r2SCAN+U gives inverse spinel Co2CuO4 (Imma) an avg. on-site spring constant k of Cu of 308 N/m, an avg. on-site spring constant k of Co of 344 N/m and an avg. on-site spring constant k of O of 241 N/m.